{"formula": "Gd1.5Bi0.5Sn2O7", "sg": "Fd-3m", "case": "random alloy", "xc": "r2SCAN", "remark": "The cell didn't keep the structure that is given, since the atoms of one kind of site moved 0.09 Å together, so its values are those of a distorted form", "avg. interatomic distance for bonded Gd–O pairs [angstrom]": 2.47, "avg. interatomic distance for bonded Bi–O pairs [angstrom]": 2.53}
{"formula": "(SbxIn1−x)2S3 (x = 0.875)", "sg": "Pnma, orthorhombic", "case": "randomly mixed alloy", "xc": "r²SCAN+rVV10", "remark": "The cell didn't keep the structure that is given, since its atoms moved up to 1.0 Å from their sites, so its values are those of a distorted form", "avg. interatomic distance for bonded Sb–S pairs [angstrom]": 2.68, "avg. interatomic distance for bonded In–S pairs [angstrom]": 2.70}